First-principles data

## pristine RuAl(110), O atom (bonded to C and Si, and to Al of the surface; one of 2 alike) of intact adsorbed Si(OEt)4, θ = 1.00 nm⁻²
RPBE ΔSCF on r²SCAN+rVV10 geometries results
remark: its lab check passed, but had no case like this; at best metastable, as a reacted form is lower
core-level O 1s binding energy (from the Fermi level, calibrated to one measured line): 531.47 eV

## titanium trialuminide in I4/mmm, oxygen trapped by the titanium vacancy, O coordinated by 3 Al and 1 Ti, vacancy formation energy included, O from H₂O releasing H₂, removed Ti referenced to elemental Ti
RPBE on rescaled r²SCAN geometries results
remark: not checked against measurements
solution energy (without zero-point energy): 2.04 eV
solution energy (with zero-point energy from r2SCAN): 1.82 eV

## amorphous In-Ga oxide (In:Ga = 1:5), Ga atom (neighbours O at 1.91, 1.92, 2.02, 2.09 and 2.25 Å; H at 1.66 Å; nearest metal Ga at 3.02 Å; 1.66 Å from the defect) at interstitial H (charge -1; as H on metal; nearest metals Ga at 1.7 Å, In at 2.3 Å, Ga at 2.5 Å, In at 2.8 Å and In at 3.1 Å)
LAK on r²SCAN geometries results
remark: such values missed their lab check; a learned potential made the glass; usually not the lowest form at this charge
quadrupole coupling C_Q of ⁷¹Ga: 30.4 MHz
field-gradient asymmetry η: 0.60

## Al–S bond cleavage on electron attachment to gas-phase AlS giving S⁻ and neutral Al
PBE0-D3(BJ)//ωB97X-D3(BJ) results
remark: not checked against measurements
thermochemical threshold energy at 0 K: 2.12 eV

## Pt(111) slab, initially bare, with Cl surface coverage of 15.0 atoms per square nanometre, 0.80 nm^2 surface supercell
r²SCAN+rVV10 results
remark: a rebuilt layer, which a real surface needn't reach; r2SCAN+rVV10's magnetism here may be an artefact
number of broken back bonds in the cell: 17

## interstitial hydrogen close to the interface of nitridated SiO₂ on the polar faces of 4H-SiC, 1.5 Å into the amorphous SiO2 from interface 1, the Si face, (0001), of 4H-SiC against nitrided SiO2, bonded to 1 C at charge +2, bonded to 1 C at charge -1
HSE06 hybrid DFT results
remark: one site in one model; this method missed its lab check
isotropic Si-29 hyperfine coupling of the atom with the most spin (charge state 0): -553.1 MHz

## nickel interstitial in amorphous CaMgSi₂O₆, q = +1, cell-to-cell mean
r2SCAN meta-GGA results
remark: not checked against measurements; a learned potential made the glass
barrier to migrate 10 Å from its lowest site: 1.33 eV

## tetragonal (P42/nmc) ZrO2 with Pb on 9.38% of the cation sites and compensating vacancies on 4.69% of the O sites, stress-free, one quasi-random Zr29Pb3O61 cell
HSE06 hybrid DFT results
remark: not checked against measurements; the tetragonal cell is distorted, and is tetragonal only on average
shortest edge of the pseudocubic cell: 5.129 Å
middle edge of the pseudocubic cell: 5.131 Å
longest edge of the pseudocubic cell: 5.201 Å

## D022 Al₃Hf in I4/mmm, J ⟂ [11̄0] within the (111) surface plane, single crystal, diffuse surfaces with p = 0, Strukturbericht D0_22
r²SCAN + a Boltzmann size-effect model results
remark: not checked against measurements; its bulk resistivity comes from a calculation that missed its lab check
square-wire resistivity at 295 K (5 nm wide): 40.1 μΩ cm
square-wire resistivity at 295 K (10 nm wide): 24.9 μΩ cm
square-wire resistivity at 295 K (20 nm wide): 17.2 μΩ cm

## amorphous indium-zinc oxide (2:1 In:Zn), O atom (bonded to 3 In and 1 Zn; 3.24 Å from the defect) at an O vacancy holding one H (charge +1; as H on metal; the missing O was bonded to 3 In and 1 Zn; nearest metals Zn at 1.8 Å, In at 2.1 Å, In at 2.3 Å, In at 2.6 Å and In at 3.4 Å)
r2SCAN meta-GGA results
remark: such values missed their lab check; a learned potential made the glass
quadrupole coupling C_Q of ¹⁷O: 3.28 MHz
field-gradient asymmetry η: 0.74

## an adatom of Sn on free-standing monolayer 1T-SnSe2
r²SCAN+rVV10 results
remark: depends on the cell's size; a carrier spreads over the cell; not checked against measurements
binding energy of the free neutral atom to the sheet (positive if bound): 3.14 eV

## amorphous Si₃N₄ surface with 4.3 F/nm² and 4.3 NH/nm², etch step (*N)3SiF + COF2(g) → (*N)2SiF2 + *N(COF) (COF2 breaking the Si-N back bond), cleavage of the 1.77 Å bond of the Si initially coordinated by F at 1.58 Å and N at 1.73, 1.77 and 1.80 Å, cell area 1.16 nm²
r²SCAN+rVV10 results
remark: this method missed its lab check on barriers; its edge-sharing tetrahedra may be unusually reactive; one patch of a glass that a learned potential made; one site of one small amorphous model; the surface is metastable, as it has a lower form
activation barrier (from the adsorbed state): 1.13 eV
transition-state energy (relative to the separated reactants): 0.52 eV
reverse barrier: 1.93 eV
overall barrier (largest rise from any state to a later one): 1.13 eV